{"compound": "bare cubic TaN(100)", "system": "recoil ejection of N from the surface, recoil of the topmost N atom (5 N-Ta bonds to the surface) at 50° to the outward normal, random open azimuth, 0.77 nm² supercell at 0 K", "method": "r2SCAN molecular dynamics", "remark": "not checked against measurements; r2SCAN probably overstates the slab's magnetism", "estimated outward kinetic energy E_k retained by the nitrogen atom after ejection by a recoil of 11.22 eV [eV]": 0.21, "estimated outward kinetic energy E_k retained by the nitrogen atom after ejection by a recoil of 16.64 eV [eV]": 3.10}